Calculated properties

Formula; Space group; System; Functional; Remark; Equilibrium activation energy of diffusion by vacancies, from its most stable site [eV]
tungsten; No. 223; Zn impurity; r²SCAN; this method missed its lab check on differences between solutes; 6.61